Calculations on the (110) surface of GaAlSb2 in I-42d (4.3 Å film) with HSE06 yield a specific surface energy of 0.5 J m⁻². Calculations on Au7Bi2CdPd8 in Cm with r2SCAN yield an E_f of -0.2 eV atom⁻¹. With r2SCAN+rVV10, we obtain for Au2CoZn5 in I4/mmm a calculated energy band gap of 0.0 eV. With HISS, we obtain for the (11-20) surface plane of La2LuO6Sc in P-6m2 (slab thickness = 3.8 Å) a calculated direct band gap of 5.047 eV.